Computed values

r²SCAN shifted to the HSE06 gap predicts that In2TlIO8 (Cmmm) has a refractive index at 589 nm for light polarized along a of 2.24, a refractive index nb at 589 nm of 2.06 and a refractive index along the c axis at 589 nm of 2.15.

r²SCAN shifted to the HSE06 gap with spin–orbit coupling predicts that 12R-plumbous iodide (R-3m) has a n⊥c (λ = 589 nm) of 3.07 and a refractive index along the c axis at 589 nm of 2.81. As measured, PbI2 (P-3m1) has a refractive index of 2.8 (at 589 nm, in the basal plane) and a refractive index of 2.13 (at 589 nm, along c).

r²SCAN shifted to the HSE06 gap predicts that Sr2InGaS5 (strontium indium gallium sulfide) (Cmc21) has a refractive index at 589 nm for light polarized along a of 2.47, a refractive index nb at 589 nm of 2.39 and a refractive index along the c axis at 589 nm of 2.44.

r²SCAN shifted to the HSE06 gap gives Bi2(O2)F6 (P21/c) an index of refraction at 42° to the a-axis for a wavelength of 589 nm of 1.67, a refractive index nb at 589 nm of 1.69 and a n (λ = 589 nm, E at 47° to c) of 1.77.

r²SCAN shifted to the HSE06 gap predicts that Na2BaNiH8 (sodium barium nickel hydride) (P-3m1) has a n⊥c (λ = 589 nm) of 1.94 and a refractive index along the c axis at 589 nm of 1.96.

r²SCAN+rVV10 shifted to the HSE06 gap predicts that InGeS3 (C2/m) has a n (λ = 589 nm, E at 43° to c) of 2.81, a refractive index nb at 589 nm of 2.87 and an index of refraction at 42° to the a-axis for a wavelength of 589 nm of 2.89.

r²SCAN+U+rVV10 shifted to the HSE06 gap gives MnH2Cl4 (C2/m) a n (λ = 589 nm, E at 30° to c) of 1.67, a refractive index nb at 589 nm of 1.71 and an index of refraction at 25° to the a-axis for a wavelength of 589 nm of 1.88.

r²SCAN+U+rVV10 shifted to the HSE06 gap gives MgMnInCl5 (C2/c) an index of refraction at 35° to the a-axis for a wavelength of 589 nm of 1.87, a refractive index nb at 589 nm of 1.90 and a n (λ = 589 nm, E at 55° to c) of 1.91.